DFT results

compound, symmetry, system, functional, remark, result
AlGa₂PAs₂, C2/m, -, r²SCAN, -, density of states within about 0.4 eV of the Fermi level 0.430 states/eV per atom; shear modulus (Hill average) 29.72 GPa; Young's modulus (Hill average) 80.03 GPa; energy of mixing from Al3PAs2 and Ga3PAs2 in the Immm structure 12.24 meV/atom; Poisson's ratio (Hill average) 0.346; longitudinal speed of sound in a polycrystal 4.874 km/s
Y₂PdAuAl₄, Amm2, "(010) face, d_slab = 4.3 Å", GGA-PBEsol, -, surface energy 1.6 J/m2
Sc2GeS, R-3m, "(10-10) surface, 4.3 Å film", HSE06, -, density of states within about 0.2 eV of the Fermi level 0.259 states/eV per atom
SrWGaO5, C2/c, "V substituting for W, 1 in 4", GGA-PBEsol, -, density of states within about 0.4 eV of the Fermi level 0.305 states/eV per atom; spin polarisation near the Fermi level 31.63 %; net spin moment of the cell 2.679 μB; largest spin moment on one atom 1.220 μB
beta-lithium aluminum hydride, -, "(001) face, d_slab = 13.0 Å", HLE16, -, calculated smallest direct gap 5.456 eV
ZrSnS₄, P2₁, "(100) face, d_slab = 6.2 Å", r²SCAN, -, calculated band gap 1.9 eV
Nb₃CN₂, Immm, -, r²SCAN, -, density of states within about 0.2 eV of the Fermi level 0.342 states/eV per atom
Cs₃H₂F, Immm, -, PET-MAD-S 1.6+D3(BJ) (machine-learned potential), -, volume 29 Å³/atom
Mg₃Rh₃In, R-3m, "copper at the rhodium position, 1 in every 12 substituted", r2SCAN+D3(BJ)+SOC, doubtful: it includes the strain energy of another functional's geometry, substitution energy 1.0 eV
Np₂Pd₂In, P4/mbm, "(100) face, d_slab = 3.8 Å", LDA, not the ground state, net moment 1.7 μB/atom
MgRh₄Zn₃, R-3m, "(11-20) face, d_slab = 8.5 Å", PET-MAD-S 1.6 (machine-learned potential), -, surface energy 1.8 J/m2
Mg₂ZrTiO₆, P4mm, "indium at the titanium position, 1 in every 4 substituted", r²SCAN, -, lattice constant a 3.837 Å; lattice constant c 10.51 Å; mean distance from the doped site to its nearest neighbour 1.999 Å; change in volume per atom 2.245 %
Sc3NiCu2, Cmmm, "(010) surface, 13.4 Å film", mBEEF, -, density of states within about 0.2 eV of the Fermi level 0.797 states/eV per atom
Hf2TiNi4Ge4, Immm, "neutral Hf vacancy, 33-atom cell, from the pure elements", LDA, doubtful: it includes the strain energy of another functional's geometry, defect formation energy 4.0 eV
Ta4Ir5, I4/mmm, "Pd substituting for Ir (next to 6 Ir and 6 Ta), 1 in 15", r²SCAN, -, lattice constant a 8.499 Å; lattice constant c 3.935 Å; mean distance from the doped site to its 12 nearest neighbours 2.798 Å; change in volume per atom 0.135 %
Ti₂Pt₉Ge, P4/mmm, "neutral oxygen interstitial, 24-atom simulation cell, with respect to the elemental phases", MACE-MPA-0 (machine-learned potential), -, defect formation energy 3.7 eV